Calculated properties

We ran MACE-MPA-0 (machine-learned potential) on orthorhombic Ti₂Zn₃Al₃ (#47) and found that its lowest optical phonon at the zone centre (negative if imaginary) is 128.0 cm⁻¹.
We ran LDA (VWN) on 1T-tungsten disulfide and found that its density of states within about 0.2 eV of the Fermi level is 0.398 states/eV per atom and its mean Fermi velocity is 4.302 10⁵ m/s.